Computed values

When La4Co3RuSi4 (P-4m2) is calculated with r2SCAN, the net spin moment is 0.00 μB per atom.

When Tl2UZr2Se6 (C2/m) is calculated with r2SCAN+rVV10, the net spin moment is 0.33 μB per atom.

We ran r2SCAN on SrYbAl3O7 (Cmm2) and found that its net spin moment is 0.08 μB per atom.

When Ca3Th2PuAs6 (C2/m) is calculated with r2SCAN+rVV10, the net spin moment is 0.00 μB per atom.

We ran r2SCAN on MnCoIrGe (F-43m) and found that its net spin moment is 1.25 μB per atom.

We ran r2SCAN+rVV10 on Li3Ce3PaSe8 (R-3m) and found that its net spin moment is 0.27 μB per atom.

When NiPd4Ag2 (Cmmm) is calculated with r2SCAN, the net spin moment is 0.25 μB per atom.

When CrAlB4 (Immm) is calculated with r2SCAN, the net spin moment is 0.00 μB per atom.

We ran r2SCAN on Rb3NaCd2F9 (P-3m1) and found that its net spin moment is 0.07 μB per atom.

We ran r2SCAN on MnTi2Se4 (C2/m) and found that its net spin moment is 0.43 μB per atom.

When FeNi2Pt9 (P4/mmm) is calculated with r2SCAN, the net spin moment is 0.68 μB per atom.

When FeRh2Ir8 (C2/m) is calculated with r2SCAN, the net spin moment is 0.00 μB per atom.

When Cu(HSeO3)2·2H2O (P21/c) is calculated with r2SCAN+rVV10, the net spin moment is 0.00 μB per atom.

When Mg14MnFeO16 (Pmmm) is calculated with r2SCAN+U, the net spin moment is 0.00 μB per atom.

When ZnMnCl4 (P2/m) is calculated with r2SCAN+U+rVV10, the net spin moment is 0.00 μB per atom.

We ran r2SCAN on Zr2V3Al (R-3m) and found that its net spin moment is 0.00 μB per atom.